DFT results

Calculations on WSiC₂ (No. 156) with LAK yield a near-Fermi-level density of states (DOS, window half-width ≈ 0.2 eV) of 0.337 states/eV per atom.

Calculations on MnFe₂Pt₄Ni₅ (No. 47) (-1% uniaxial strain along [100]) with PBEsol yield an atomic volume of 12.4 Å^3/atom.

Calculations on CaHI (No. 194) with SCAN yield a theoretical direct band gap of 3.900 eV.

With LDA (VWN), we obtain for ZnGeN₂ (No. 187) (remark: doubtful) a near-Fermi-level density of states (DOS, window half-width ≈ 0.2 eV) of 0.328 states/eV per atom.

Calculations on Mg4HfSiO8 (C2/m) (+2% uniaxial strain along [010]) with HSE06@PBE yield a theoretical direct band gap of 5.069 eV.

With HSE06, we obtain for GeSi2O6 (C2) a theoretical VBM–CBM gap of 6.80 eV.

With AM05, we obtain for La₂Pd₃IrSn₄ (No. 99) a near-Fermi-level density of states (DOS, window half-width ≈ 0.2 eV) of 0.615 states/eV per atom.

Calculations on ScTaO₄ (No. 115) with PBE yield an atomic volume of 10.8 Å^3/atom.